Computed values

## oxygen vacancy near the a-SiO$_2$/a-InGaZnO$_4$ interface (model 2), 1.8 Å into the amorphous SiO2 from interface 1, total charge 0, reaction: Si-Si + NH3 → Si-NH2 + H-Si
HSE06 results
remark: one path at one site in one model; may include a change elsewhere in the stack; not checked against measurements
E$_{IS}$ − E(site⁰) − E(NH$_3$, gas): 0.18 eV
E$_{FS}$ relative to neutral site + NH$_3$(g): -1.93 eV

## regular indium-oxygen bond near the interface of amorphous Al$_2$O$_3$ on amorphous InGaZnO$_4$, 2.0 Å into the amorphous InGaZnO4 from interface 1, total charge 0, reaction: In-O + NH3 → In-NH2 + H-O
HSE06 results
remark: one path at one site in one model; the bonds that change differ from those named; an end point may not be fully relaxed; not checked against measurements
E$_{IS}$ − E(site⁰) − E(NH$_3$, gas): 0.33 eV

## regular Ge-Ge bond near the GeO$_2$/Ge(001) interface, 1.1 Å into the Ge from interface 1, total charge 0, reaction: among the atoms of Ge-Ge + NH3, a step that breaks Ge-Ge, Ge-Ge, Ge-N and N-H and forms Ge-H, Ge-N and Ge-H
RPBE results
remark: one path at one site in one model; not checked against measurements
E$_{IS}$ − E(site⁰) − E(NH$_3$, gas): 0.48 eV
E$_{FS}$ relative to neutral site + NH$_3$(g): 3.03 eV